Relaxed structures from a DFT study of Ga on B's site beside an adatom of H in free-standing monolayer h-BN

They can include metastable forms and reference structures, such as a clean host or a free molecule. Learned potentials proposed many of the starting structures, and made any amorphous part.

A slab (B80GaHN81, charge +1), relaxed in HSE06:
163
Lattice="22.4557 0 0 -11.2278 19.4472 0 0 0 16" pbc="T T F"
H -10.407 18.975 6.987
N 3.744 7.93 7.547
N 6.239 7.924 7.53
N 8.735 7.922 7.547
B 2.494 8.65 7.547
B 4.992 8.647 7.519
B 7.488 8.642 7.529
N 2.492 10.087 7.508
N 4.988 10.085 7.498
N 7.485 10.082 7.527
B 1.243 10.807 7.52
B 3.74 10.806 7.498
B 6.235 10.8 7.517
N 1.243 12.247 7.512
N 3.738 12.246 7.506
N 6.232 12.24 7.542
B -0.004 12.967 7.536
B 2.49 12.967 7.518
B 4.984 12.963 7.543
N 8.737 3.604 7.64
N 11.233 3.602 7.649
B 7.494 4.328 7.64
B 9.987 4.323 7.623
N 4.994 5.768 7.625
N 7.489 5.764 7.589
N 9.984 5.762 7.594
N 12.479 5.76 7.645
B 3.75 6.497 7.615
B 6.244 6.487 7.576
B 8.738 6.483 7.572
B 11.232 6.48 7.605
N 1.245 7.93 7.605
N 11.23 7.92 7.591
N 13.725 7.918 7.645
B -0.005 8.65 7.607
B 9.983 8.638 7.569
B 12.477 8.636 7.619
N -4.992 10.081 7.643
N -2.499 10.085 7.604
N -0.004 10.087 7.553
N 9.98 10.079 7.583
N 12.475 10.078 7.633
B -3.746 10.803 7.619
B -1.252 10.807 7.567
B 8.732 10.797 7.57
B 11.227 10.793 7.632
N -3.746 12.245 7.616
N -1.253 12.247 7.554
N 8.729 12.238 7.618
B -2.498 12.966 7.59
B 7.476 12.951 7.608
N -2.499 14.408 7.607
N -0.005 14.408 7.554
N 2.49 14.407 7.551
N 4.983 14.404 7.6
B -1.25 15.128 7.591
B 1.243 15.128 7.567
B 3.735 15.126 7.604
N -1.25 16.569 7.618
N 1.244 16.569 7.604
B -0.001 17.29 7.621
N 0.001 18.73 7.646
B 7.502 0.007 7.732
B 9.987 0.005 7.661
B 12.476 0.003 7.677
N 7.49 1.446 7.719
N 9.985 1.444 7.661
N 12.48 1.443 7.692
B 8.742 2.167 7.671
B 11.234 2.164 7.664
B 13.727 2.162 7.748
N 6.243 3.608 7.702
N 13.728 3.601 7.734
B 5.002 4.335 7.713
B 12.481 4.321 7.672
N 2.501 5.782 7.692
N 14.973 5.758 7.733
B 1.247 6.499 7.702
B 13.726 6.478 7.671
B 16.219 6.478 7.746
N -3.746 7.924 7.701
N -1.252 7.929 7.672
N 16.219 7.917 7.689
B -2.5 8.647 7.656
B 14.971 8.636 7.66
B 17.463 8.641 7.675
N 14.97 10.078 7.655
B 13.722 10.793 7.664
B 16.217 10.796 7.656
N -6.238 12.239 7.678
N 11.225 12.236 7.693
N 13.72 12.238 7.711
B 9.974 12.948 7.705
B 12.471 12.947 7.747
B 14.972 12.947 7.726
B -4.991 12.96 7.662
N -4.993 14.405 7.693
N 7.471 14.391 7.684
B -3.742 15.125 7.664
B 6.223 15.118 7.695
N -3.744 16.568 7.695
N 3.735 16.567 7.669
B -2.491 17.29 7.665
B 2.489 17.289 7.656
N -2.49 18.73 7.683
N 2.493 18.729 7.701
B 14.962 0.002 7.792
N 14.976 1.442 7.824
N 4.996 1.451 7.849
B 6.251 2.174 7.755
N 3.75 3.617 7.826
B 14.973 4.32 7.783
B 2.512 4.361 7.822
N -0.002 5.782 7.823
N 17.467 5.757 7.823
B -1.255 6.497 7.785
B 18.707 6.488 7.793
N -7.482 14.391 7.789
N 9.971 14.391 7.817
N 12.469 14.395 7.841
B -6.234 15.115 7.761
B 8.708 15.091 7.814
N -6.237 16.566 7.797
N 6.219 16.558 7.817
B -4.979 17.288 7.763
B 4.973 17.285 7.781
N -9.909 18.686 7.831
N -4.976 18.731 7.794
B 2.585 0.041 7.946
B 5.029 0.014 7.863
B 3.762 2.188 7.919
B 16.22 2.162 7.929
N 16.221 3.599 7.891
B 17.466 4.319 7.93
N -2.5 5.773 7.861
B 11.214 15.096 7.912
B 13.73 15.085 7.858
N -8.723 16.537 7.908
B 12.485 17.188 7.943
B -7.468 17.277 7.863
N -7.455 18.733 7.911
N 4.978 18.726 7.858
B 17.435 -0.001 8.031
N 1.267 3.662 8.002
B -2.509 4.349 8.034
B -0.003 4.365 8.013
N 8.69 16.519 7.994
B 7.446 17.267 8.007
N 17.469 1.439 8.078
N 2.497 1.462 8.082
N 18.716 3.599 8.079
N 11.21 16.554 8.076
B 18.716 2.159 8.216
N -1.257 3.65 8.173
N 7.438 18.711 8.168
B 1.283 2.276 8.295
B 9.898 17.198 8.29
N 19.97 1.434 8.488
B -1.261 2.26 8.515
B 8.639 19.409 8.512
N 0.059 1.724 8.797
N 9.763 18.532 8.795
Ga -11.206 19.434 9.013

A slab (B80GaHN81, net moment 1 μB), relaxed in HSE06:
163
Lattice="22.4557 0 0 -11.2278 19.4472 0 0 0 16" pbc="T T F"
H 11.057 19.353 6.2
Ga 0.017 0.01 7.726
N -0.026 1.623 8.684
N -9.834 18.613 8.68
N 9.838 18.645 8.834
N 2.49 1.437 9.033
B 1.236 2.201 9.015
B -8.703 19.417 9.013
B -1.241 2.222 9.083
B -9.923 17.262 9.079
B 19.914 0.026 9.167
N 19.958 1.457 9.195
N 11.241 16.556 9.19
B 9.98 17.234 9.165
B 3.728 2.152 9.273
N 1.251 3.618 9.34
N -7.469 18.721 9.341
B 4.993 -0.002 9.441
N 4.984 1.439 9.394
B 18.715 2.171 9.407
N -1.256 3.629 9.398
N 3.738 3.596 9.392
B 0.004 4.334 9.437
B 2.495 4.325 9.437
B 11.238 15.122 9.399
N -8.712 16.545 9.396
N 8.73 16.55 9.355
B -7.472 17.283 9.438
B 7.482 17.284 9.408
N 7.47 18.733 9.359
B 17.451 0.01 9.467
N 17.467 1.446 9.487
B 6.229 2.158 9.5
N 6.234 3.599 9.52
N 18.712 3.606 9.521
B -2.496 4.335 9.536
B 4.983 4.315 9.496
N 7.487 14.401 9.549
N 9.986 14.403 9.477
N 12.479 14.401 9.514
B -8.722 15.118 9.532
B 8.734 15.108 9.459
N 6.243 16.569 9.527
B 7.484 0 9.608
B 14.967 0.004 9.616
N 7.48 1.44 9.579
N 14.972 1.443 9.626
B 8.727 2.16 9.623
B 16.218 2.166 9.586
N 8.73 3.6 9.624
N 16.218 3.603 9.633
B 7.48 4.318 9.589
B 17.467 4.324 9.622
N 0.002 5.769 9.591
N 2.497 5.764 9.565
N 4.988 5.757 9.572
N 7.483 5.759 9.619
B 1.251 6.484 9.618
B 3.743 6.481 9.599
B 6.234 6.478 9.615
N 6.237 7.92 9.649
N 6.24 12.243 9.647
N 8.736 12.244 9.612
N 11.23 12.243 9.621
B 7.487 12.959 9.604
B 9.985 12.961 9.574
B 12.479 12.964 9.613
N 4.995 14.407 9.635
B 6.241 15.123 9.571
N -6.231 16.564 9.594
N 3.747 16.569 9.64
B -4.987 17.288 9.624
B 4.99 17.29 9.575
N -4.988 18.727 9.571
N 4.987 18.73 9.558
B 9.979 0.001 9.676
B 12.474 0.002 9.678
N 9.978 1.441 9.661
N 12.475 1.442 9.677
B 11.225 2.161 9.674
B 13.722 2.163 9.665
N 11.226 3.601 9.679
N 13.723 3.602 9.684
B 9.977 4.32 9.661
B 12.473 4.322 9.694
B 14.97 4.323 9.683
N -2.496 5.769 9.659
N 9.979 5.761 9.673
N 12.475 5.762 9.711
N 14.971 5.762 9.721
N 17.466 5.763 9.7
B -3.742 6.486 9.713
B -1.244 6.485 9.666
B 8.73 6.48 9.655
B 11.226 6.481 9.699
B 13.722 6.482 9.729
B 16.219 6.483 9.734
N -1.245 7.925 9.736
N 1.25 7.925 9.691
N 3.744 7.922 9.657
N 8.732 7.921 9.669
N 11.228 7.922 9.706
N 13.723 7.923 9.746
B 0.003 8.644 9.732
B 2.498 8.643 9.691
B 4.991 8.641 9.663
B 7.485 8.64 9.661
B 9.98 8.641 9.685
B 12.475 8.642 9.725
N 2.498 10.085 9.718
N 4.992 10.083 9.68
N 7.487 10.082 9.662
N 9.981 10.082 9.672
N 12.476 10.083 9.713
B 1.251 10.805 9.745
B 3.745 10.804 9.7
B 6.239 10.801 9.664
B 8.734 10.801 9.65
B 11.229 10.802 9.672
B 13.724 10.804 9.728
N 1.252 12.247 9.749
N 3.747 12.246 9.697
N 13.724 12.244 9.693
B -7.482 12.963 9.71
B 2.499 12.966 9.718
B 4.993 12.964 9.66
N -7.48 14.401 9.657
N -4.987 14.406 9.738
N 2.5 14.408 9.706
B -6.233 15.126 9.667
B -3.74 15.128 9.737
B 1.251 15.128 9.723
B 3.746 15.127 9.661
N -3.74 16.567 9.699
N -1.245 16.568 9.728
N 1.251 16.568 9.706
B -2.494 17.288 9.701
B 0.001 17.288 9.711
B 2.497 17.289 9.67
N -2.495 18.728 9.668
N 0.001 18.729 9.694
N 2.496 18.729 9.66
N -3.741 7.925 9.768
N 16.219 7.923 9.77
B -4.989 8.644 9.782
B -2.492 8.644 9.77
B 14.971 8.643 9.764
N -4.988 10.085 9.798
N -2.492 10.085 9.795
N 0.004 10.085 9.762
N 14.971 10.084 9.767
B -6.236 10.804 9.781
B -3.74 10.805 9.8
B -1.244 10.805 9.784
N -6.235 12.244 9.766
N -3.74 12.246 9.796
N -1.244 12.246 9.786
B -4.988 12.966 9.771
B -2.492 12.967 9.786
B 0.003 12.966 9.764
N -2.492 14.407 9.767
N 0.004 14.408 9.753
B -1.245 15.128 9.751

A slab (B80GaHN81, net moment 1 μB), relaxed in HSE06:
163
Lattice="22.4557 0 0 -11.2278 19.4472 0 0 0 16" pbc="T T F"
B -2.495 8.641 6.846
B 0 8.64 6.841
B 2.495 8.641 6.845
N -4.991 10.083 6.836
N -2.496 10.082 6.807
N 0 10.082 6.799
N 2.496 10.083 6.811
N 4.991 10.084 6.842
B -3.743 10.803 6.814
B -1.248 10.803 6.792
B 1.248 10.803 6.796
B 3.743 10.803 6.824
N -3.744 12.245 6.807
N -1.248 12.244 6.778
N 1.249 12.245 6.786
N 3.745 12.246 6.827
B -4.992 12.966 6.846
B -2.496 12.965 6.792
B 0 12.965 6.781
B 2.496 12.965 6.81
N -2.496 14.406 6.799
N 0.001 14.406 6.786
N 2.498 14.407 6.825
B -3.745 15.127 6.841
B -1.248 15.126 6.796
B 1.248 15.126 6.81
N -1.247 16.567 6.812
N 1.25 16.567 6.828
B -2.497 17.287 6.846
B -0.001 17.287 6.825
N 0.001 18.728 6.843
B 7.484 0 6.932
B 9.979 0.001 6.859
B 12.474 0.001 6.871
N 9.979 1.441 6.875
N 12.477 1.441 6.883
B 8.728 2.16 6.908
B 11.226 2.161 6.876
B 13.724 2.161 6.922
N 8.731 3.601 6.908
N 11.228 3.601 6.88
N 13.725 3.601 6.917
B 7.482 4.319 6.937
B 9.978 4.321 6.886
B 12.475 4.321 6.89
B 14.972 4.32 6.947
N 7.484 5.761 6.907
N 9.98 5.762 6.88
N 12.476 5.762 6.883
N 14.972 5.76 6.914
B -3.741 6.48 6.94
B 1.248 6.48 6.949
B 3.743 6.481 6.931
B 6.235 6.479 6.908
B 8.731 6.481 6.886
B 11.227 6.482 6.878
B 13.724 6.482 6.889
B 16.221 6.479 6.915
N -3.743 7.92 6.872
N -1.248 7.92 6.868
N 1.248 7.921 6.865
N 3.743 7.922 6.868
N 6.238 7.922 6.873
N 8.733 7.923 6.878
N 11.228 7.923 6.882
N 13.723 7.923 6.88
N 16.218 7.92 6.877
B -4.99 8.642 6.859
B 4.99 8.641 6.858
B 7.485 8.642 6.875
B 9.98 8.643 6.888
B 12.475 8.644 6.889
B 14.971 8.643 6.875
N 7.486 10.085 6.881
N 9.981 10.085 6.915
N 12.474 10.086 6.913
N 14.968 10.085 6.876
B -6.239 10.805 6.859
B 6.238 10.802 6.869
B 8.734 10.804 6.92
B 11.228 10.806 6.945
B 13.721 10.808 6.914
N -6.24 12.245 6.872
N 6.239 12.245 6.894
B -7.486 12.967 6.939
B 4.991 12.964 6.874
N -4.992 14.406 6.868
N 4.993 14.407 6.913
B 3.743 15.126 6.882
N -3.744 16.567 6.866
N 3.746 16.568 6.913
B -4.992 17.288 6.95
B 2.495 17.287 6.876
N -2.495 18.728 6.869
N 2.496 18.728 6.895
B 14.967 0.002 6.966
N 7.482 1.441 6.952
N 14.974 1.441 6.976
B 6.231 2.159 7.034
N 6.236 3.6 7.005
N 16.22 3.599 7.02
B 4.985 4.316 7.034
B 17.47 4.316 7.048
N -2.497 5.761 6.995
N 0 5.763 7.01
N 2.497 5.765 6.983
N 4.989 5.759 6.951
N 17.468 5.756 6.962
B -1.246 6.48 6.955
N 8.735 12.247 6.974
N 11.227 12.247 7.018
N 13.719 12.249 6.961
B 7.485 12.96 6.964
B 12.473 12.972 7.046
N -7.487 14.404 6.994
N 7.484 14.402 7.038
B -6.239 15.128 6.954
B 6.237 15.122 7.012
N -6.237 16.565 7.01
B 4.987 17.287 7.013
N -4.987 18.727 6.984
N 4.986 18.727 7.039
B 4.997 0 7.123
B 16.22 2.162 7.058
B -2.494 4.326 7.14
B 2.498 4.327 7.123
B 9.982 12.966 7.056
B -8.728 15.124 7.139
N 6.238 16.566 7.092
B 17.446 0.004 7.188
N 4.988 1.441 7.154
N 17.467 1.44 7.192
N 3.743 3.599 7.154
N 18.715 3.593 7.172
B 0.003 4.328 7.183
N 9.981 14.407 7.19
N 12.469 14.411 7.17
B 8.727 15.107 7.187
B -7.478 17.286 7.182
B 3.734 2.156 7.288
B 18.718 2.157 7.315
N -1.257 3.619 7.273
N 1.257 3.623 7.254
B 11.228 15.131 7.313
N -8.722 16.549 7.271
B 7.469 17.277 7.29
N -7.462 18.724 7.254
N 8.718 16.541 7.376
N 7.456 18.726 7.377
N 2.504 1.446 7.557
N 19.955 1.435 7.608
B -1.231 2.217 7.635
B 1.251 2.213 7.598
N 11.221 16.564 7.607
B -9.923 17.272 7.633
B -8.686 19.424 7.598
B 19.867 0.009 7.725
B 9.942 17.201 7.724
N 0.004 1.632 7.96
N -9.813 18.634 7.959
N 9.718 18.575 8.344
Ga 0.13 0.075 8.982
H 9.263 18.312 9.222

A slab (B80GaHN81, charge -1), relaxed in HSE06:
163
Lattice="22.4557 0 0 -11.2278 19.4472 0 0 0 16" pbc="T T F"
H -10.79 19.188 6.84
N -9.915 18.682 6.899
N 1.246 7.928 7.048
B 2.493 8.644 7.044
N 2.493 10.086 7.046
B 2.499 0.004 7.065
B 4.99 -0.001 7.096
B 7.485 -0.001 7.1
B 9.982 0 7.126
N 4.988 1.441 7.09
N 7.486 1.44 7.103
N 9.982 1.44 7.146
B 3.725 2.156 7.135
B 6.231 2.159 7.096
B 8.732 2.159 7.131
N 3.741 3.604 7.111
N 6.238 3.602 7.101
N 8.734 3.601 7.148
B 2.489 4.326 7.107
B 4.984 4.318 7.094
B 7.483 4.32 7.127
N -0.002 5.771 7.13
N 2.496 5.771 7.055
N 4.99 5.764 7.077
N 7.485 5.762 7.136
B 1.244 6.483 7.072
B 3.74 6.484 7.057
B 6.235 6.481 7.106
N -1.25 7.927 7.107
N 3.742 7.927 7.051
N 6.237 7.923 7.109
B -2.496 8.643 7.137
B -0.002 8.644 7.069
B 4.989 8.644 7.08
N -2.496 10.085 7.117
N -0.002 10.086 7.06
N 4.989 10.084 7.085
B -3.743 10.804 7.144
B -1.249 10.804 7.084
B 1.246 10.805 7.051
B 3.741 10.805 7.066
B 6.236 10.804 7.122
N -3.742 12.244 7.129
N -1.249 12.245 7.079
N 1.246 12.246 7.057
N 3.74 12.244 7.074
N 6.234 12.242 7.126
B -4.99 12.964 7.149
B -2.496 12.965 7.1
B -0.001 12.965 7.068
B 2.494 12.966 7.069
B 4.988 12.965 7.105
N -4.988 14.403 7.129
N -2.495 14.405 7.093
N -0.001 14.406 7.075
N 2.492 14.405 7.085
N 4.985 14.403 7.122
B -6.238 15.125 7.136
B -3.743 15.125 7.105
B -1.248 15.126 7.086
B 1.247 15.126 7.088
B 3.742 15.126 7.116
N -8.727 16.554 7.133
N -6.234 16.563 7.104
N -3.74 16.565 7.096
N -1.247 16.566 7.093
N 1.247 16.566 7.108
N 3.739 16.565 7.148
B -7.488 17.286 7.099
B -4.991 17.286 7.098
B -2.495 17.286 7.097
B 0.001 17.287 7.11
B 2.496 17.287 7.145
B 12.471 17.276 7.114
N -7.473 18.725 7.085
N -4.985 18.726 7.095
N -2.492 18.727 7.103
N 0.002 18.727 7.132
B 12.479 -0.001 7.172
N 2.485 1.444 7.205
N 12.479 1.44 7.204
B 11.231 2.159 7.187
N 1.252 3.625 7.195
N 11.23 3.6 7.211
B -0.002 4.324 7.228
B 9.981 4.32 7.189
N -2.495 5.765 7.22
N 9.981 5.761 7.206
B -3.739 6.479 7.232
B -1.249 6.482 7.151
B 8.732 6.481 7.177
B 11.229 6.481 7.241
N -3.743 7.923 7.188
N 8.733 7.922 7.186
N 11.228 7.922 7.247
B -4.988 8.641 7.209
B 7.484 8.643 7.151
B 9.98 8.643 7.221
N -4.99 10.083 7.186
N 7.484 10.083 7.155
N 9.98 10.083 7.223
N 14.971 10.082 7.238
B -6.237 10.803 7.205
B 8.732 10.806 7.192
B 11.227 10.806 7.239
B 13.723 10.805 7.24
N -6.236 12.242 7.185
N 8.731 12.243 7.194
N 11.227 12.243 7.235
N 13.723 12.244 7.223
B -7.485 12.964 7.197
B 7.482 12.965 7.163
B 9.979 12.97 7.226
B 12.473 12.971 7.224
N -7.482 14.4 7.174
N 7.477 14.398 7.174
N 9.977 14.403 7.247
N 12.473 14.405 7.209
B -8.733 15.124 7.181
B 6.235 15.127 7.169
B 8.726 15.126 7.232
N 6.229 16.562 7.219
B 4.99 17.286 7.208
N 2.496 18.726 7.181
B 3.748 19.445 7.241
N 14.976 1.439 7.281
B 13.731 2.158 7.254
B 16.234 2.154 7.348
N -1.247 3.613 7.348
N 13.726 3.599 7.276
N 16.223 3.598 7.344
B -2.487 4.318 7.32
B 12.48 4.319 7.251
B 14.979 4.316 7.306
B 17.479 4.312 7.344
N 12.477 5.76 7.264
N 14.973 5.76 7.294
N 17.469 5.759 7.285
B 13.727 6.479 7.278
B 16.224 6.477 7.278
N 13.724 7.921 7.271
N 16.22 7.921 7.25
B 12.477 8.643 7.259
B 14.973 8.641 7.255
N 12.476 10.082 7.252
B 11.223 15.142 7.253
N 8.715 16.549 7.305
N 11.22 16.573 7.297
B 7.482 17.286 7.318
N 4.988 18.725 7.259
N 17.474 1.437 7.416
B 1.228 2.184 7.421
N 18.721 3.597 7.399
N 7.476 18.721 7.411
B 6.246 19.442 7.361
B 18.743 2.145 7.501
B 9.952 17.294 7.507
B -1.204 2.173 7.629
N 19.976 1.436 7.673
B 8.747 19.41 7.67
N 0.046 1.555 7.835
N 9.908 18.642 7.891
Ga 0.06 0 9.16

A slab (B80GaHN81, charge +1), relaxed in rev-vdW-DF2:
163
Lattice="22.5838 0 0 -11.2919 19.5581 0 0 0 16" pbc="T T F"
B 10.038 0.002 6.746
N 10.037 5.795 6.746
B 11.291 6.519 6.748
B 2.511 8.693 6.747
B 5.021 8.692 6.744
N -5.021 10.14 6.741
N -2.51 10.14 6.712
N 0.001 10.14 6.699
N 2.511 10.141 6.703
N 5.021 10.141 6.728
B -3.765 10.865 6.718
B -1.255 10.865 6.689
B 1.256 10.865 6.687
B 3.766 10.865 6.712
N -3.765 12.314 6.712
N -1.254 12.314 6.67
N 1.257 12.315 6.673
N 3.767 12.316 6.72
B -2.51 13.039 6.69
B 0.001 13.039 6.667
B 2.511 13.039 6.701
N -2.51 14.488 6.7
N 0.002 14.489 6.673
N 2.513 14.49 6.722
B -1.254 15.213 6.688
B 1.255 15.213 6.701
N -1.254 16.662 6.704
N 1.258 16.663 6.721
B -2.508 17.386 6.749
B 0 17.387 6.713
N 0.001 18.836 6.729
B 7.535 0.002 6.848
B 12.544 0.003 6.762
N 10.036 1.45 6.755
N 12.548 1.45 6.77
B 8.781 2.175 6.794
B 11.29 2.175 6.753
B 13.799 2.176 6.819
N 8.781 3.622 6.784
N 11.291 3.622 6.751
N 13.802 3.622 6.808
B 7.528 4.346 6.821
B 10.036 4.347 6.755
B 12.545 4.347 6.767
N 7.527 5.793 6.783
N 12.546 5.795 6.758
N 15.055 5.793 6.812
B 3.77 6.524 6.846
B 6.274 6.517 6.792
B 8.782 6.518 6.754
B 13.799 6.519 6.774
B 16.308 6.518 6.823
N -3.767 7.968 6.791
N -1.256 7.968 6.798
N 1.256 7.968 6.788
N 3.766 7.969 6.767
N 6.274 7.966 6.753
N 8.783 7.967 6.75
N 11.291 7.968 6.758
N 13.8 7.967 6.768
N 16.309 7.966 6.781
B -2.511 8.693 6.763
B 0 8.694 6.758
B 7.529 8.69 6.752
B 10.037 8.69 6.766
B 12.545 8.691 6.775
B 15.054 8.691 6.773
B 17.562 8.692 6.767
N 7.53 10.141 6.768
N 10.038 10.141 6.807
N 12.545 10.141 6.813
N 15.053 10.141 6.781
B 6.274 10.862 6.761
B 8.784 10.862 6.819
B 13.799 10.864 6.824
B 16.309 10.863 6.768
N -6.275 12.312 6.792
N 6.275 12.313 6.801
B -5.019 13.037 6.764
B 5.019 13.036 6.782
N -5.019 14.487 6.799
N 5.022 14.489 6.84
B -3.763 15.212 6.759
B 3.763 15.211 6.798
N -3.763 16.661 6.79
N 3.767 16.663 6.84
B 2.507 17.387 6.783
N -2.507 18.835 6.769
N 2.509 18.836 6.802
B 15.045 0.004 6.892
N 7.525 1.45 6.858
N 15.058 1.45 6.897
N 6.273 3.622 6.911
N 16.309 3.621 6.947
B 15.052 4.348 6.85
N 2.515 5.803 6.93
N 5.019 5.792 6.856
N 17.564 5.79 6.89
B -1.257 6.527 6.91
B 1.258 6.527 6.898
B 18.814 6.525 6.874
B 11.291 10.862 6.851
N 8.785 12.315 6.897
N 11.291 12.314 6.948
N 13.797 12.316 6.892
B 7.526 13.027 6.892
B 15.058 13.03 6.875
B -6.268 15.206 6.912
B -5.01 17.384 6.9
N -5.008 18.834 6.932
B 6.274 2.175 6.954
B 16.303 2.179 6.996
B 5.021 4.346 6.954
B 17.56 4.347 6.989
N -2.516 5.802 6.954
N 0 5.803 6.988
B 10.039 13.03 6.996
B 12.545 13.034 6.99
N -7.525 14.478 6.956
N 7.524 14.479 6.997
B 6.267 15.202 6.968
N -6.266 16.656 6.99
B 5.007 17.385 6.968
N 5.009 18.835 6.997
B 5.048 0.002 7.098
N 5.02 1.451 7.111
N 3.767 3.622 7.11
N 18.816 3.619 7.146
B -2.525 4.372 7.125
B 2.526 4.37 7.097
N 12.542 14.486 7.147
B -8.768 15.185 7.126
N 6.269 16.658 7.075
B 17.526 0.007 7.172
N 17.562 1.451 7.165
B 0.003 4.377 7.199
N 10.037 14.484 7.165
B 8.769 15.174 7.172
B -7.499 17.372 7.2
B 3.771 2.177 7.258
B 18.806 2.182 7.303
N -1.274 3.665 7.303
N 1.272 3.666 7.281
B 11.293 15.195 7.303
N -8.755 16.622 7.304
B 7.493 17.365 7.31
N -7.481 18.827 7.282
N 8.755 16.62 7.407
N 7.479 18.83 7.407
N 2.522 1.456 7.569
N 20.061 1.451 7.638
B 1.293 2.272 7.633
N 11.287 16.648 7.639
B -8.678 19.542 7.634
B -1.278 2.282 7.676
B -9.954 17.31 7.677
B 19.927 0.019 7.762
B 9.98 17.248 7.762
N 0 1.729 8.02
N -9.795 18.694 8.02
N 9.73 18.656 8.402
Ga 0.056 0.033 8.504
H 9.344 18.433 9.332

A slab (B80GaHN81, net moment 1 μB), relaxed in rev-vdW-DF2:
163
Lattice="22.5838 0 0 -11.2919 19.5581 0 0 0 16" pbc="T T F"
H -10.765 19.254 6.903
N 2.511 5.806 7.346
N 5.02 5.799 7.323
N 7.53 5.796 7.346
B 3.765 6.526 7.309
B 6.275 6.521 7.313
N 1.252 7.973 7.326
N 3.763 7.973 7.276
N 6.274 7.969 7.282
N 8.784 7.967 7.33
B 2.507 8.696 7.288
B 5.018 8.695 7.267
B 7.529 8.692 7.294
N -0.003 10.144 7.34
N 2.506 10.144 7.278
N 5.017 10.142 7.256
N 7.527 10.14 7.28
N 10.037 10.139 7.341
B 1.251 10.868 7.309
B 3.761 10.867 7.266
B 6.271 10.865 7.266
B 8.782 10.863 7.309
N 1.251 12.316 7.319
N 3.76 12.316 7.278
N 6.269 12.313 7.274
N 8.78 12.311 7.319
B 2.506 13.04 7.309
B 5.015 13.039 7.287
B 7.523 13.035 7.306
N 2.505 14.489 7.341
N 5.013 14.487 7.326
N 7.519 14.481 7.344
N 7.53 1.452 7.44
B 6.277 2.178 7.429
B 8.786 2.176 7.435
N 3.767 3.63 7.433
N 6.276 3.625 7.392
N 8.785 3.623 7.412
B 7.531 4.349 7.381
B 10.041 4.347 7.425
B 2.512 4.363 7.426
B 5.021 4.351 7.379
N 10.039 5.795 7.401
B 1.252 6.525 7.372
B 8.785 6.519 7.357
B 11.295 6.518 7.423
N -1.257 7.972 7.412
N 11.293 7.966 7.398
B -2.512 8.694 7.431
B -0.003 8.695 7.357
B 10.038 8.69 7.355
B 12.548 8.689 7.421
N -5.019 10.14 7.449
N -2.512 10.143 7.407
N 12.547 10.138 7.406
N 15.056 10.138 7.448
B -3.766 10.865 7.428
B -1.257 10.867 7.373
B 11.291 10.862 7.375
B 13.801 10.861 7.428
B 16.31 10.862 7.449
N -6.273 12.311 7.448
N -3.766 12.315 7.425
N -1.257 12.316 7.376
N 11.29 12.31 7.386
N 13.8 12.311 7.432
B -5.019 13.037 7.443
B -2.511 13.039 7.406
B -0.003 13.04 7.356
B 10.034 13.034 7.374
B 12.544 13.033 7.423
N -2.511 14.489 7.418
N -0.003 14.489 7.377
N 10.032 14.481 7.43
B -3.764 15.212 7.442
B -1.256 15.213 7.408
B 1.252 15.214 7.375
B 3.76 15.213 7.358
B 6.267 15.212 7.371
B 8.77 15.201 7.424
N -1.256 16.662 7.428
N 1.252 16.662 7.411
N 3.759 16.661 7.414
B -2.508 17.387 7.447
B 0 17.387 7.431
B 2.507 17.386 7.435
N -9.977 18.799 7.372
B 2.547 0.023 7.476
B 5.033 0.007 7.488
B 7.534 0.003 7.458
B 10.04 0.002 7.455
B 12.548 0.001 7.478
B 15.056 0 7.537
N 12.55 1.449 7.498
N 5.021 1.454 7.46
N 10.04 1.45 7.455
B 3.765 2.184 7.493
B 11.296 2.174 7.473
B 13.807 2.172 7.54
N 11.295 3.622 7.465
N 13.805 3.621 7.541
B 12.551 4.345 7.492
N -2.511 5.798 7.548
N -0.002 5.805 7.463
N 12.549 5.794 7.471
N 15.058 5.792 7.539
B -3.764 6.519 7.534
B -1.258 6.524 7.473
B 13.804 6.516 7.491
B 16.314 6.515 7.537
N -3.765 7.968 7.477
N 13.802 7.965 7.461
N 16.312 7.965 7.494
B -5.019 8.69 7.474
B 15.057 8.688 7.468
B 15.056 13.032 7.452
N -7.526 14.481 7.472
N -5.02 14.487 7.451
N 12.543 14.483 7.456
B -6.273 15.209 7.467
B 11.283 15.205 7.49
B 13.802 15.196 7.485
N -8.779 16.646 7.496
N -6.273 16.661 7.472
N -3.764 16.662 7.454
N 6.263 16.658 7.463
B 12.546 17.34 7.476
B -7.524 17.383 7.481
B -5.016 17.386 7.469
B 5.013 17.386 7.475
N -7.513 18.838 7.497
N -5.012 18.836 7.477
N -2.506 18.835 7.454
N 0.001 18.835 7.454
N 2.509 18.834 7.481
N 15.061 1.448 7.579
N 2.507 1.462 7.592
N 16.315 3.62 7.639
N 1.263 3.655 7.551
B 15.061 4.343 7.573
B -0.003 4.361 7.586
N 17.568 5.791 7.576
N 8.759 16.637 7.55
N 11.28 16.656 7.592
B 7.514 17.38 7.586
N 5.015 18.833 7.55
N 17.573 1.446 7.737
B 16.319 2.17 7.652
N -1.256 3.64 7.726
N 18.826 3.617 7.736
B 17.572 4.34 7.651
B -2.509 4.352 7.667
N 7.511 18.825 7.726
B 6.268 19.555 7.668
B 1.261 2.229 7.796
B 18.837 2.163 7.84
B 9.992 17.352 7.796
N 20.088 1.441 8.037
B -1.236 2.211 8.018
B 8.76 19.523 8.018
N 0.052 1.61 8.225
N 9.924 18.708 8.225
Ga -11.171 19.488 9.097
